First-principles data

aqueous conversion of [Fe(C6H5O7)(OH)(H2O)2]⁻ (octahedral, sextet, ligand bound by 1 alcohol O and 2 carboxyl O, protonated at carboxyl O) to [Fe(C6H5O7)(OH)(H2O)]⁻ (trigonal bipyramidal, sextet, ligand bound by 1 alcohol O and 2 carboxyl O, protonated at carboxyl O), balanced by liquid water; ligand, in any protonation state: citrate by r2SCAN-D4/SMD//B3LYP-D4 with no outer waters (remark: not checked against measurements) -> standard Gibbs energy change at 25 °C 6.7 kJ/mol
the gas-phase dissociative electron attachment e⁻ + Ge(SiMe3)Cl3 → GeCl3⁻ + SiMe3 by ωB97M-V//ωB97X-D3(BJ) (remark: not checked against measurements) -> thermochemical threshold energy at 0 K -0.42 eV
amorphous InGaZnO4 (cooled at 270 K/ps), O atom (neighbours Ga at 1.83 Å (which has 4 O), Ga at 1.84 Å (4 O), In at 2.17 Å (5 O)), defect-free, quenched sample 6 by r2SCAN ΔSCF (remark: not checked against measurements; a learned potential made the glass) -> core-level O 1s binding-energy shift (relative to its element's mean in the defect-free film) 0.46 eV
rutile GeO2 (space group P42/mnm), Ru on Ge's site, in its lowest form at each charge by DD-r2SCAN (remark: not checked against measurements) -> transition level above valence band (+1/0) 1.45 eV, pressure coefficient of the transition level's height above the valence band (+1/0) -1 meV/GPa, pressure coefficient of the transition level's depth below the conduction band (+1/0) 53 meV/GPa
an isolated pair of neutral K and Hg atoms, lowest electronic state found, positive if the Hg end is positive by scalar-relativistic r2SCAN -> dipole moment (2.2 Å apart) -6.75 D, dipole moment (2.4 Å apart) 1.46 D, dipole moment (2.6 Å apart) 0.92 D, dipole moment (2.8 Å apart) 0.42 D, dipole moment (3 Å apart) 0.01 D, dipole moment (3.25 Å apart) -0.38 D
CO adsorbed on bare Co(0001), coverage 1.19 per nm², intact by vdW-DF2 (remark: the same calculation in r2SCAN+rVV10 missed its lab check) -> adsorption energy (negative if bound) -1.03 eV
2L α-In₂Se₃ (AcBbA/BcCaB, tetrahedral sides inward), +1% equibiaxial strain, bottom-up stacking notation, uppercase anions by r2SCAN+rVV10 (remark: not checked against measurements; a layer's own planes slip at some shifts, so it may keep its form only by symmetry) -> interlayer spacing between the facing atomic planes 3.107 Å, electrostatic potential step (vacuum above minus below) 3.8 mV, interlayer shear mode of rigid layers 12.3 cm-1, interlayer breathing mode of rigid layers 21.3 cm-1, mean electrostatic potential at the upper layer's atoms minus the lower's 3.1 mV, electron transfer from the lower layer to the upper 0.29 ×10¹² cm⁻²
TS for the abstraction MoCl₄ + SiH₃ → MoCl₃ + SiH₃Cl in the gas phase, quartet path by ωB97X-D3(BJ) -> magnitude of the imaginary frequency 152 cm-1, Mo-Si distance (additional bond between the two reactants) 2.75 Å, Mo-Si Mayer bond order (additional bond between the two reactants) 0.43, total Hirshfeld charge on the first reactant's atoms -0.08 e, net spin population on the first reactant's atoms 2.75
perovskite phase of LaScO₃, single-domain P21/c phase at 0 K, (111) thin film with -2% in-plane biaxial strain, axes a_pc ≤ b_pc ≤ c_pc, strain held fixed by DFT-PBEsol (remark: not checked against measurements) -> mean static permittivity 28.8, static permittivity normal to the film 29.5, static permittivity along a 28.7, static permittivity along b 28.8, static permittivity along c 28.8
monoclinic ordered In₀.₁₂₅Al₀.₈₇₅N (space group Cm, #8), Naᵢ defect, ordered alloy, Δμ_Na = -0.84 eV relative to the elemental phase by r2SCAN with HSE06 band edges + a hydrogenic model with r2SCAN's band mass (remark: a lower state may be missing; not checked against measurements) -> formation energy with Fermi level at valence band top (charge 0) 6.40 eV
the gas-phase dissociation dmp → (CH3)2NCH2CH2CH + H, parent molecule: 3-dimethylaminopropyl radical by CCSD(T)//ωB97X-D3(BJ) (remark: not checked against measurements; a ground state's spin is unsure) -> bond dissociation energy at 0 K 4.60 eV
aqueous reaction H3PO4 + In(OH)2(OInF(OH)(H2O))(H2O) → P(O)(OH)2(OInF(OH)(H2O)) + In(OH)3(H2O), 1 mol dm⁻³ in pure water, undissociated forms, no explicit solvent by LC-ωPBE-D3(BJ)/SMD//B3LYP-D4 (remark: checked against only a few measurements) -> Gibbs energy of reaction at 25 °C -8.8 kJ/mol
thermal ALD of Ni2Si on Ni-terminated δ-Ni2Si(100) (axes b < a < c) from Ni(dmap)2, then SiHCl3, then H2, doses: 10 Pa for 2 s then 100 Pa for 10 s then 100 Pa for 10 s, with 5 s purges, dmap: 1-dimethylamino-2-propoxide by a mean-field microkinetic model on RPBE//rev-vdW-DF2 (worse than guessing on published processes) (remark: this model missed its lab check; growth from the precursor alone may be false; the model has no sink for the precursor's carbon, so any that stays limits growth; some by-products' volatility is assumed; etching; that may be false, as this functional puts deposition too far uphill; etching may be this functional's error) -> net Ni growth per cycle (300 °C) -1.1 atoms/nm², net Si growth per cycle (300 °C) -0.53 atoms/nm²
wurtzite AlN with Gd on 16.7% of the cation sites, (0001) film at +1% biaxial strain, one quasi-random Al40Gd8N48 cell by r2SCAN+rVV10 -> density 4.466 g/cm³, effective polar phonon frequency (perpendicular to c) 577 cm-1, effective polar phonon frequency (along c) 508 cm-1
gaseous NbCl3, name: niobium trichloride by ωB97X-D3(BJ) -> zero-point energy 0.089 eV
orthorhombic B₂CoW₂ (space group Immm, #71), single-crystalline, (011) top surface, I ∥ [100], specularity parameter p = 0 at all surfaces by r2SCAN + a Boltzmann size-effect model (remark: not checked against measurements; its bulk resistivity comes from a calculation that missed its lab check) -> square-wire resistivity at 295 K (5 nm wide) 38.6 μΩ cm, square-wire resistivity at 295 K (10 nm wide) 28.1 μΩ cm, square-wire resistivity at 295 K (20 nm wide) 22.8 μΩ cm